Crystal, Space group, Case, Functional, Remark, Result
the aqueous cleavage of the Si-O bond of Si(OH)F2-OSiH3 (a cluster model of SiO2) by OH⁻, -, "2 further explicit waters, etchant at 1 mol/L, associative path", PBE0-D3(BJ)/SMD//B3LYP-D4, this method missed its lab check, "ΔG‡(25 °C, largest rise from reactants or any earlier minimum) 53.5 kJ mol⁻¹; log10(k_Eyring/s⁻¹) per bond at 25 °C with 1 mol/L etchant 3.4"
Al(C2H5)I2 adsorbed on Al-terminated D023-ZrAl3(110), -, -, rev-vdW-DF2, "this method missed its lab check on binding energies; some starts fell apart, so it may be short-lived", Gibbs adsorption energy within the harmonic approximation at 200 °C and 10 Pa -0.79 eV; Gibbs adsorption energy within the harmonic approximation at 300 °C and 10 Pa -0.51 eV; Gibbs adsorption energy within the harmonic approximation at 400 °C and 10 Pa -0.23 eV
interstitial H in the near-interface region of the Al2O3/Al0.25Ga0.75N(0001) system, -, "interface 1: Ga-polar Al0.25Ga0.75N (0001) vs. amorphous Al2O3, site 4.8 Å inside the Al2O3, bonded to 1 O when charged +1, to 1 Al when charged -1, Fermi level at the Al0.25Ga0.75N valence-band top, with respect to H2 molecules", HISS, "one site in one model; the H stays a proton, with its electrons on the stack's own atoms; not checked against measurements", formation energy for a defect charge of 0 2.01 eV
amorphous GeS2, -, "reaction Ge-S + H2S → Ge-SH + H-S of one molecule with one Ge-S bond, at one 2.21 Å bond picked as typical, with the attacked Ge bonded to 4 S, and the leaving S to 2 Ge at an angle of 98° to the bond, with the molecule beside it, before it reacts", r2SCAN+rVV10, a learned potential made the glass, Bader charge on the attacked Ge atom 1.35 e; leaving S Bader charge -0.71 e; net atomic charge of the molecule's S from Bader analysis 0.03 e; net atomic charge of the transferred H from Bader analysis -0.02 e
"initially bare TiN(100), then modified (added O: 8.4 per nm²)", -, "recoil ejection of TiO4 from the surface, kick along the outward normal to the group TiO4 as a whole with ligands that it shared with its neighbours, which has 1 Ti-N and 4 O-Ti bonds to the surface and whose Ti lies 0.25 Å below the highest atom, 0.71 nm² cell at 0 K", r2SCAN molecular dynamics, not checked against measurements; the threshold for a recoil of one of its atoms alone could be quite different, recoil ejection threshold 28.9 eV; minimum recoil energy for ejection over the removal energy at frozen geometry 1.30
hexagonal La2O3, P-3m1, "Ge on La's site next to a vacancy of La, charge -1, spin 1/2, about C1 symmetry, nucleus: La with 7 O at 2.28 to 2.88 Å, 2.88 Å from the atom with the most spin", DD-PBE0 on HSE06 geometries, this charge is never the stable one; the isotropic part lacks core polarization, isotropic part of the ¹³⁹La hyperfine tensor -12.9 MHz; b(¹³⁹La) (A∥ = a_iso + 2b) 0.65 MHz
"Si3H8(ads) on (Co,Si)-terminated CoSi(100) with PF3(ads) already present at 4.3 nm⁻²", -, 1.17 nm² of surface per periodic cell, r2SCAN+rVV10//rev-vdW-DF2, the same calculation in rev-vdW-DF2 missed its lab check on clean surfaces; an adsorbate has partly split; an adsorbed state may be short-lived; it may split as it lands; the slab's lower magnetic state isn't used, coverage-induced change in adsorption energy from the clean surface (positive if weaker) 2.63 eV
TaCl5 adsorbed on the clean GaN(10-10) surface, -, "non-dissociative adsorption, θ = 1.01 nm⁻²", rev-vdW-DF2//r2SCAN+rVV10, "not checked against measurements; partly dissociated, with a bond stretched by over 18%", E_ad (negative values indicate attraction to the surface) -3.80 eV
gaseous Hf(SiMe3)(OMe)3, -, name: trimethoxo(trimethylsilyl)hafnium, G0W0@ωB97X-D3(BJ)//ωB97X-D3(BJ), not checked against measurements, "binding energy of the occupied level numbered 7 from the HOMO, degenerate sets counted once 13.8 eV; binding energy of the occupied level numbered 8 from the HOMO, degenerate sets counted once 14.8 eV; binding energy of the occupied level numbered 9 from the HOMO, degenerate sets counted once 15.2 eV; binding energy of the occupied level numbered 10 from the HOMO, degenerate sets counted once 15.4 eV; binding energy of the occupied level numbered 11 from the HOMO, degenerate sets counted once 15.5 eV; binding energy of the occupied level numbered 12 from the HOMO, degenerate sets counted once 15.8 eV"
"aqueous conversion of [Ca(C3H2O4)(OH)(H2O)5]⁻ (capped trigonal prismatic, singlet, ligand bound by 1 carboxyl O) to [Ca(C3H2O4)(OH)(H2O)4]⁻ (octahedral, singlet, ligand bound by 1 carboxyl O)", -, "balanced by liquid water; ligand, in any protonation state: malonate", PBE0-D3(BJ)/SMD//B3LYP-D4 with no outer waters, not checked against measurements, standard-state Gibbs free energy change (25 °C) -4.5 kJ mol⁻¹
gas-phase dissociative electron attachment e⁻ + Sn(OEt)4 → Sn(OEt)3⁻ + OEt, -, -, PBE0-D3(BJ)//ωB97X-D3(BJ), not checked against measurements; a structure keeps a stray imaginary mode, thermochemical threshold E_th(0 K) -0.07 eV
"Si-doped InAlP2 (P-4m2, 3.12% of In sites substituted, 3.4×10²⁰ cm⁻³)", -, "ordered alloy, neutral dopants in a periodic supercell, undoped r2SCAN lattice parameters, without SOC", LAK on r2SCAN geometries, not checked against measurements, "Γ→Z conduction valley energy at fraction 0.21 relative to the conduction band edge (undoped host) 0.137 eV; E_C,R − E_CBM (undoped host) 0.323 eV; shift on doping of the R conduction valley relative to the conduction band minimum 0.020 eV"
"elementary step SiH2I2* → SiHI2* + H* on CoSi2(111) (Si termination) with 1,4-diisopropyl-1,4-diazabutadiene pre-adsorbed at 0.7 per nm²", -, "1.49 nm² cell, iPr-dad: 1,4-diisopropyl-1,4-diazabutadiene", harmonic transition-state theory on optB88-vdW//rev-vdW-DF2, the same calculation in rev-vdW-DF2 missed its lab check on clean surfaces' barriers; the saddle is mainly another motion than the bond's breaking, "log10(k_f/s⁻¹) at 200 °C 8.1; log10(k_f/s⁻¹) at 300 °C 8.8; log10(k_f/s⁻¹) at 400 °C 9.3; log10 of the reverse rate constant in s⁻¹ at 300 °C, per site at unit coverages -0.8; log10(reaction probability per collision from the gas) at 300 °C, site blocking by the layer ignored -1.3"
MgO, Fm-3m, "F on O's site next to Ti on Mg's site, charge 0, spin 3/2, about Cs symmetry, nucleus: O with 6 Mg at 2.09 to 2.11 Å, 3.58 Å from the atom with the most spin", DD-PBE0 on HSE06 geometries, -, "¹⁷O Fermi contact term -16.2 MHz; axial component of the ¹⁷O hyperfine tensor, (A∥ − A_iso)/2 -1.28 MHz; ¹⁷O C_Q 0.26 MHz; spin-up minus spin-down electron count in the atom's Voronoi cell 0.033 electrons"
Si, Fd-3m, "Ta on Si's site at the perfect 60° dislocation, Burgers vector 1/2⟨110⟩, line along ⟨110⟩, glide plane (111), core structure: glide set, with a 5/7 ring and its core atoms paired along the line, one defect per 15.4 Å of line", HSE06 on r2SCAN geometries, the same calculation in r2SCAN missed its lab check, binding energy to the dislocation (positive = attractive) at a Fermi level 0.23 eV above the VBM 2.05 eV; binding energy to the dislocation (positive = attractive) at a Fermi level 0.73 eV above the VBM 1.72 eV
V_N near the Si2N2O/Si(001) interface, -, "within a-Si2N2O, 1.4 Å beyond interface 1, first shell of 3 Si", HISS, one site in one model; shallow levels aren't counted, Fermi-level-independent charge state within the band gap of Si 1 e
tetragonal germania, -, La substitutional on Ge, r2SCAN with HSE06 band edges, this method missed its lab check on levels, "ZPL (e⁻ capture at q = 0) 2.59 eV; E_rel (e⁻ capture at q = 0) 0.68 eV; avg. phonon energy (e⁻ capture at q = 0) 68 meV; lower bound on the Huang–Rhys factor S for electron capture in charge state 0 10.0; classical electron capture barrier ΔE_b (initial charge 0) 1.35 eV; PL FWHM (300 K, electron capture, initial charge 0) 0.54 eV"
gas-phase reaction AlF3 + CH3OH → Al(CH3O)F2 + HF, -, -, ωB97X-D3(BJ), -, 298 K reaction entropy at 1 bar -1.4 J/(mol K)
"hydroxylated α-Al2O3 substrate, (0001) face, bridging OH site density 15.3 nm⁻²", -, "reaction CoCp(CO)2 → Co(C5H5)(CO)* + CO (neutral ligand's displacement), cell cross-section 1.37 nm² parallel to the surface", RPBE//r2SCAN+rVV10, not checked against measurements; a spin crossing wasn't calculated, effective energy barrier including the desorption step (largest climb from any state to any later state) 2.36 eV
wurtzite beryllia, -, "La substitutional on Be, q = +1, without phonon-carrier scattering, orientational average", r2SCAN + T-matrix and Boltzmann transport, this method missed its lab check on dopants that give free carriers; the defect's scattering is probably a little low, "lattice thermal conductivity at 300 K for a defect concentration of 1 × 10¹⁷ cm⁻³ 351 W m-1 K-1; κ_L at 300 K with 1 × 10¹⁸ defects/cm³ 337 W m-1 K-1; k_L (300 K, defect conc. 1e19 cm⁻³) 270 W m-1 K-1; lattice thermal conductivity at 300 K for a defect concentration of 1 × 10²⁰ cm⁻³ 111 W m-1 K-1; κ_ph (T = 300 K, n_def = 1 × 10²¹ cm⁻³) 22.5 W m-1 K-1"
"H_i defect in amorphous Ga-Zn oxide, cation ratio Ga:Zn = 1:5", -, "sample #2, 150 atoms", HSE06 (relaxed in HSE06) + transition-state theory with r2SCAN prefactors, "a learned potential made the glass; the activation energy is too high, to judge by measurements", "log10 D_eff [cm²/s] (T = 100 °C, E_F = CBM, trapping at q = -1) -22.2; log10 D_eff [cm²/s] (T = 200 °C, E_F = CBM, trapping at q = -1) -17.7; log10 D_eff [cm²/s] (T = 300 °C, E_F = CBM, trapping at q = -1) -14.7; log10 D_eff [cm²/s] (T = 400 °C, E_F = CBM, trapping at q = -1) -12.6"
RhAl, Pm-3m, Na on Rh's site, RPBE on r2SCAN geometries, not checked against measurements, dissolution energy of Na with elemental bulk Na and Rh as reference states 3.76 eV
"Zn-doped InAlP2 (P-4m2, 3.12% of Al sites substituted, 3.4×10²⁰ cm⁻³)", -, "chemically ordered alloy, periodic neutral impurities, r2SCAN lattice of the undoped host", r2SCAN meta-GGA, not checked against measurements, Δ(E_VBM − E_F) on switching on spin-orbit coupling for the pristine host in the rigid-band approximation (RBA) at the same p-type carrier density 0.024 eV
"indium gallium oxide (amorphous, 1 In per 5 Ga)", -, "O atom (bonded to 2 Ga at 1.80 to 1.82 Å), defect-free, melt-quenched sample 5", LAK on r2SCAN geometries, such values missed their lab check; a learned potential made the glass, NQCC C_Q for ¹⁷O -4.64 MHz
interstitial Ga near the interface of amorphous SiO2 on amorphous InGaZnO4 (model 2), -, "7.0 Å into the amorphous InGaZnO4 from interface 2, bonded to 4 O at charge +3, Fermi level at the VBM of amorphous InGaZnO4, against α-Ga", HSE06 hybrid DFT, one site in one model; includes a wider rearrangement of the stack; the defect moves or rebonds away from this site; not converged with the cell's size; a hybrid's energy for a metal is a doubtful reference; not checked against measurements, formation energy for a defect charge of +3 -7.71 eV
interstitial H near the interface of HfO2 on GaN(0001), -, "1.3 Å into the amorphous HfO2 from interface 1, the Ga face, (0001), of GaN against HfO2, bonded to 1 O at charge +1, bonded to 2 Hf at charge -1", TASK, one site in one model; shallow levels aren't counted; includes a wider rearrangement of the stack, lowest-energy charge state with the Fermi level at the GaN valence band edge 1 e; equilibrium charge state with E_F at the conduction band edge of GaN -1 e
"TS(W(CH3)6 + O → W(CH2)(CH3)5 + OH, gas-phase abstraction)", -, triplet channel, ωB97X-V, -, d(C–H) of the breaking bond 1.23 Å; Mayer bond order (MBO) of the C–H bond being broken 0.63; length of the forming O–H bond 1.33 Å; O–H Mayer bond order (forming bond) 0.37
surface reaction CH2C(O)CCHC(ads) + O(ads) → CHC(O)CCHC(ads) + OH(ads) on Ir(100), -, -, rev-vdW-DF2, not checked against measurements, reaction energy with each species adsorbed separately -0.41 eV
transition state of the gas-phase reaction Hf(MeCp)2(CH3)2 + SiH(NH2)3 → HfH(MeCp)2(CH3) + Si(CH3)(NH2)3, -, singlet path; second reactant: a molecular model of a hydride on nitride; surface modeled: silicon nitride, ωB97X-D3(BJ), -, magnitude of the imaginary vibrational frequency 76 cm⁻¹; Hf–Si bond length (additional bond between the reactants) 3.24 Å; Hf-Si MBO (additional reactant–reactant bond) 0.26; Hirshfeld charge of the first reactant fragment 0.19 e
reaction Co(tmeda)Cl2(g) + chd(g) → Co(s) + tmeda(g) + C6H6(g) + 2 HCl(g), -, "chd: 1,3-cyclohexadiene, tmeda: tetramethylethylenediamine", ωB97M-V with measured sublimation enthalpies, this method missed its lab check, "change in enthalpy on reaction, ΔH, at 298 K 1.07 eV"
water attack on cluster-modeled GaP (Ga(OH)2(H2O)-PH2) with Ga-P bond rupture in aqueous solution, -, "pure-water hydrolysis, 6 explicit water molecules added", LC-ωPBE-D3(BJ)/SMD//B3LYP-D4, "this method missed its lab check; in ωB97M-V/SMD it lies below a neighboring minimum, so is no barrier from that side; includes the metal's uptake of water; the metal may hold too few waters", Gibbs free energy of TS2 (Ga–P bond cleavage) relative to the separated reactants at 25 °C -8.0 kJ mol⁻¹
gaseous Fe(C4H6)(CO), -, name: (butadiene)(carbonyl)iron, G0W0@ωB97X-D3(BJ)//ωB97X-D3(BJ), not checked against measurements; spin-contaminated, "binding energy of the occupied level numbered 1 from the HOMO, degenerate sets counted once 7.1 eV; binding energy of the occupied level numbered 2 from the HOMO, degenerate sets counted once 7.2 eV; binding energy of the occupied level numbered 3 from the HOMO, degenerate sets counted once 7.5 eV; binding energy of the occupied level numbered 4 from the HOMO, degenerate sets counted once 7.7 eV; binding energy of the occupied level numbered 5 from the HOMO, degenerate sets counted once 8.6 eV; binding energy of the occupied level numbered 6 from the HOMO, degenerate sets counted once 8.9 eV"